A neutral Sr-on-Ba antisite in BaSr2Cu (R3m) (28-atom cell) was studied in DFT-r2SCAN, where its mean outward relaxation of the nearest neighbours around the defect equals -0.017 angstrom and its maximum host-atom displacement equals 0.022 angstrom. Within HSE06+D3, a 2D slab of AtCaF (P4/nmm) (2-layer slab) is found to have an EA of 2.28 eV. Within optB88-vdW, Tl2Po (P3) (remark: doubtful: it includes the strain energy of another functional's geometry) is found to have an E_f of -0.20 eV/atom. Within DFT-PBEsol, Br substituting for Te in Mg3HgTe4 (P-43m) (1 in 16) is found to have a ΔE_sub of -0.09 eV.